Calculated properties

MS-PBEl predicts that Rh4CoAl5 (space group P4/mmm, No. 123) has a N(E) within ~0.2 eV of E_F of 0.222 states/eV per atom, a DOS spin polarization near E_F of 17.68 % and a maximum local spin moment of 0.655 μB.
r²SCAN gives BaLaPd2Sb2(11-20) surface (space group P-3m1, No. 164) (9.1 Å thick film) (remark: doubtful) a N(E) within ~0.2 eV of E_F of 0.575 states/eV per atom.